Cr at a Σ = 5 (001) twist boundary in bcc Mo, on the Mo site under the strongest compression, 1 solute/0.99 nm² by DFT-r2SCAN (remark: this method missed its lab check) -> segregation energy ΔE_seg from a bulk Mo substitutional site (negative if bound) -0.32 eV